Calculations on the (100) ordered Ta₀.₅Nb₀.₅Te₄ surface in P422, No. 89 (6.5 Å film) with CHGNet 0.3.0 (machine-learned potential) yield a surface energy γ of 0.0 J/m^2.
With PET-OMAD-S+D3(BJ) (machine-learned potential), we obtain for the (110) ordered Na₀.₅Li₀.₅Cl surface in P4/mmm, No. 123 (8.1 Å film) a surface energy γ of 0.3 J/m^2.
With rev-vdW-DF2, we obtain for the (010) ordered W₀.₅Mo₀.₅ surface in Cmmm, No. 65 (8.9 Å film) a surface energy γ of 3.3 J/m^2.
Calculations on the (100) surface of MoRuGe2 in P21 (9.8 Å film) with PET-OMat-S (machine-learned potential) yield a surface energy γ of 1.8 J/m^2.
Calculations on the (010) ordered Ni₂Ge₀.₅Si₀.₅ surface in Pmn2₁, No. 31 (5.0 Å film) with BLYP (remark: doubtful: it includes the strain energy of another functional's geometry) yield a surface energy γ of 1.1 J/m^2.
With SevenNet-0 (machine-learned potential), we obtain for the (010) surface of Pt3NiSi4 in P21/m (5.3 Å film) a surface energy γ of 0.9 J/m^2.
With r2SCAN+rVV10, we obtain for the (010) surface of Zr3MoC4 in C2/m (4.9 Å film) (remark: doubtful: it includes the strain energy of another functional's geometry) a surface energy γ of 3.4 J/m^2.
With WC, we obtain for the (112̄0) CuPt-ordered InAs₀.₅Sb₀.₅ surface (8.9 Å film) a surface energy γ of 0.5 J/m^2.
With MACE-MPA-0 (machine-learned potential), we obtain for the (112̄0) NbAlN₂ surface in R3̄m, No. 166 (7.2 Å film) a surface energy γ of 2.1 J/m^2.
With PET-OMAD-S (machine-learned potential), we obtain for the (100) ordered In₀.₂₅Ga₀.₂₅Al₀.₅N surface in I4̄, No. 82 (4.5 Å film) a surface energy γ of 2.2 J/m^2.
Calculations on the (101) TlNi₂S₂ surface in I4/mmm, No. 139 (7.1 Å film) with DFT-PBEsol yield a surface energy γ of 0.5 J/m^2.
Calculations on the (100) Pt₂LaGeSi surface in P4/nmm, No. 129 (4.4 Å film) with DFT-PBE yield a surface energy γ of 1.1 J/m^2.
Calculations on the (010) NbTiSi₄ surface in Amm2, No. 38 (3.5 Å film) with PET-MAD-S 1.6 (machine-learned potential) yield a surface energy γ of 2.1 J/m^2.
With DFT-PBEsol, we obtain for the (11-20) surface of Al2NP in P3m1 (7.0 Å film) (remark: doubtful: it includes the strain energy of another functional's geometry) a surface energy γ of 0.5 J/m^2.
With DFT-PBEsol, we obtain for the (100) surface of TiNiSi2 in Pmn21 (9.5 Å film) a surface energy γ of 1.6 J/m^2.
With DFT (r2SCAN), we obtain for the (112̄0) Si₂CGe surface in P3m1, No. 156 (5.2 Å film) a surface energy γ of 0.8 J/m^2.
With SevenNet-0 (machine-learned potential), we obtain for the (010) surface of AlGa5P6 in Cm (11.7 Å film) a surface energy γ of 0.7 J/m^2.
Calculations on the (111) NiAl₃ surface in Pm3̄m, No. 221 (6.7 Å film) with r2SCAN+rVV10 (remark: doubtful: it includes the strain energy of another functional's geometry) yield a surface energy γ of 1.0 J/m^2.
With PET-OMat-S (machine-learned potential), we obtain for the (10-10) surface of Ti2CN in P-3m1 (10.4 Å film) a surface energy γ of 2.2 J/m^2.
With PW91, we obtain for the (112̄0) Pb₃SSeTe surface in P3m1, No. 156 (10.9 Å film) (remark: doubtful: it includes the strain energy of another functional's geometry) a surface energy γ of 0.4 J/m^2.
Calculations on the (100) surface of VIr3 in I4/mmm (3.8 Å film) with DFT-PBEsol yield a surface energy γ of 3.3 J/m^2.
With PET-OMAD-S (machine-learned potential), we obtain for the (101̄0) wurtzite gallium antimonide surface in P6₃mc, No. 186 (11.4 Å film) a surface energy γ of 0.5 J/m^2.
Calculations on the (100) NiTiGe surface in Pnma, No. 62 (9.2 Å film) with PET-OMat-S (machine-learned potential) yield a surface energy γ of 2.0 J/m^2.
With r2SCAN+D4, we obtain for the (001) rock salt indium nitride surface in Fm3̄m, No. 225 (4.7 Å film) (remark: doubtful: it includes the strain energy of another functional's geometry) a surface energy γ of 1.2 J/m^2.